First-principles data

Formula  Symmetry  System  Functional  Magnetization M [μB per atom]
RhCoNiAl3  P4mm  (110) surface, 8.2 Å film  r²SCAN  0.06